Computed values

r²SCAN run on Sr2Y2Au2Se3S3 (Pm) (remark: doubtful: the cell and its end members may not have kept one structure) finished: alloy formation enthalpy from the P21/m parent compounds SrYAuSe3 and SrYAuS3 = 31.33 meV atom⁻¹